compound & symmetry & case & method & average nearest-neighbour interatomic distance [Å] & shortest bond length from P to its first coordination sphere [Å] & d$_{max}$ from P to its first coordination shell [Å] \\
\hline
GaAlPSb & R3m & +3% biaxial strain in the (10-10) plane, other dimensions held & GGA-PBEsol & 2.477 & 2.415 & 2.514 \\